Computed values

MACE-MPA-0+D3(BJ) (machine-learned potential) gives neutral interstitial S (S_i) in Mg2SrCS (space group P3m1, No. 156) (30-site supercell, all Δμ = 0 relative to the elemental phases) a defect formation energy of -0.95 eV.
vdW-DF-cx gives GaBN2(11-20) (space group P3m1, No. 156) (8.6 Å thick layer) an E_vac − E_VBM of 5.21 eV.